Calculated properties

| Compound | Space group | Method | Remark | Result |
|---|---|---|---|---|
| magnesium nickel iron oxide Mg$_{5}$Ni$_{2}$Fe$_{5}$O$_{7}$ | P4/mmm | r2SCAN | the magnetic order is undecided | largest atom-resolved magnetic moment 3.32 Bohr magnetons; J$_{s}$ 1.09 T; absolute value of the spin polarization at E$_{F}$ 79 %; magnetic energy difference ΔE = E$_{other}$ − E$_{FM}$ (lowest-energy other order) 0.0 meV per magnetic atom |
| K$_{2}$IrF$_{6}$ (potassium hexafluoroiridate(IV)) | P$\bar{3}$m1 | r2SCAN | - | largest atom-resolved magnetic moment 0.52 Bohr magnetons; J$_{s}$ 0.00 T; magnetic energy difference ΔE = E$_{other}$ − E$_{FM}$ (lowest-energy other order) -1 meV per magnetic atom |
| PaGeTe | I4/mmm | r2SCAN | the magnetic order is undecided | largest atom-resolved magnetic moment 0.46 Bohr magnetons; J$_{s}$ 0.00 T; absolute value of the spin polarization at E$_{F}$ 0.0 %; magnetic energy difference ΔE = E$_{other}$ − E$_{FM}$ (lowest-energy other order) -3 meV per magnetic atom |
| U3Cu4P4N2 | I4/mmm | r2SCAN | the magnetic order is undecided | largest atom-resolved magnetic moment 2.23 Bohr magnetons; J$_{s}$ 0.28 T; absolute value of the spin polarization at E$_{F}$ 55 %; magnetic energy difference ΔE = E$_{other}$ − E$_{FM}$ (lowest-energy other order) 1 meV per magnetic atom |
| potassium iron chloride K$_{3}$Fe$_{2}$Cl$_{9}$ | Cm | r2SCAN+U+rVV10 | - | largest atom-resolved magnetic moment 3.97 Bohr magnetons; J$_{s}$ 0.00 T; magnetic energy difference ΔE = E$_{other}$ − E$_{FM}$ (lowest-energy other order) -59.7 meV per magnetic atom |
| rubidium iron hafnium fluoride RbFeHfF$_{7}$ | Amm2 | r2SCAN | - | largest atom-resolved magnetic moment 3.47 Bohr magnetons; J$_{s}$ 0.00 T |
| Cr$_{2}$NbSbO$_{8}$ | Imm2 | r2SCAN | - | largest atom-resolved magnetic moment 2.41 Bohr magnetons; J$_{s}$ 0.00 T; magnetic energy difference ΔE = E$_{other}$ − E$_{FM}$ (lowest-energy other order) -10 meV per magnetic atom |
| Tc2NCl5 | Cmcm | r2SCAN | the magnetic order is undecided | largest atom-resolved magnetic moment 0.51 Bohr magnetons; J$_{s}$ 0.13 T; absolute value of the spin polarization at E$_{F}$ 100 %; magnetic energy difference ΔE = E$_{other}$ − E$_{FM}$ (lowest-energy other order) 0.0 meV per magnetic atom |
| manganese iron molybdenum oxide MnFeMoO$_{6}$ | I2$_{1}$2$_{1}$2$_{1}$ | PBE | - | largest atom-resolved magnetic moment 3.19 Bohr magnetons; J$_{s}$ 0.00 T; magnetic energy difference ΔE = E$_{other}$ − E$_{FM}$ (lowest-energy other order) -308 meV per magnetic atom |
| barium copper oxide Ba$_{2}$CuO$_{3}$ | Immm | r2SCAN | - | largest atom-resolved magnetic moment 0.64 Bohr magnetons; J$_{s}$ 0.00 T; magnetic energy difference ΔE = E$_{other}$ − E$_{FM}$ (lowest-energy other order) -96 meV per magnetic atom |
| strontium cobalt oxide Sr$_{3}$Co$_{2}$O$_{7}$ | I4/mmm | r2SCAN | the magnetic order is undecided | largest atom-resolved magnetic moment 1.86 Bohr magnetons; J$_{s}$ 0.00 T; absolute value of the spin polarization at E$_{F}$ 0.0 %; magnetic energy difference ΔE = E$_{other}$ − E$_{FM}$ (lowest-energy other order) -1 meV per magnetic atom |
| TlMnCrO4 | Pmmn | r2SCAN+rVV10 | the magnetic order is undecided | largest atom-resolved magnetic moment 2.51 Bohr magnetons; J$_{s}$ 0.00 T; magnetic energy difference ΔE = E$_{other}$ − E$_{FM}$ (lowest-energy other order) -15 meV per magnetic atom |
| KNiBr3 | I4/mcm | r2SCAN+rVV10 | - | largest atom-resolved magnetic moment 1.45 Bohr magnetons; J$_{s}$ 0.00 T; magnetic energy difference ΔE = E$_{other}$ − E$_{FM}$ (lowest-energy other order) -195 meV per magnetic atom |
| cesium manganese sulfide CsMn$_{3}$S$_{4}$ | P2 | r2SCAN | - | largest atom-resolved magnetic moment 3.75 Bohr magnetons; J$_{s}$ 0.20 T; absolute value of the spin polarization at E$_{F}$ 100 % |
| calcium manganese oxide Ca$_{4}$Mn$_{3}$O$_{7}$ | R$\bar{3}$m | r2SCAN+U | - | largest atom-resolved magnetic moment 4.32 Bohr magnetons; J$_{s}$ 0.00 T; magnetic energy difference ΔE = E$_{other}$ − E$_{FM}$ (lowest-energy other order) -8 meV per magnetic atom |
| barium gadolinium gold selenide BaGdAuSe$_{3}$ | Cmcm | r2SCAN | the magnetic order is undecided | largest atom-resolved magnetic moment 6.98 Bohr magnetons; J$_{s}$ 0.00 T; magnetic energy difference ΔE = E$_{other}$ − E$_{FM}$ (lowest-energy other order) 0.0 meV per magnetic atom |